Calculations on cubic copper (space group Fm3̄m) (in biaxial tension in (110), equal strains in the plane, free along its normal) with DFT-r2SCAN (remark: past the first instability in r2SCAN) yield an in-plane normal stress along [001] at maximum stress (tension positive) of 25.1 GPa, a normal stress σ acting in the plane at 90° to [001], at the highest point of the stress-strain curve (σ > 0 in tension) of 24.4 GPa, a shortest interatomic distance d(Cu–Cu) at the highest stress for pairs that were neighbours before straining of 2.35 angstrom and a longest Cu–Cu bond length at peak stress (bonds as defined in the unstrained crystal) of 3.08 angstrom.
Calculations on orthorhombic titanium disilicide (space group Fddd) (C54 structure, axes b < a < c, in biaxial tension in (100), equal strains in the plane, free along its normal) with DFT-r2SCAN (remark: past the first instability in r2SCAN) yield an in-plane normal stress along [010] at maximum stress (tension positive) of 26.1 GPa, a normal stress σ acting in the plane at 90° to [010], at the highest point of the stress-strain curve (σ > 0 in tension) of 27.8 GPa, a minimum Ti–Si distance at maximum stress among atoms that are neighbors in the unstrained crystal of 2.74 angstrom, a maximum Ti–Si bond length at peak stress (bonds as defined in the unstrained crystal) of 2.97 angstrom, a shortest interatomic distance d(Si–Si) at the highest stress for pairs that were neighbours before straining of 2.56 angstrom and a longest Si–Si bond length at peak stress (bonds as defined in the unstrained crystal) of 3.05 angstrom.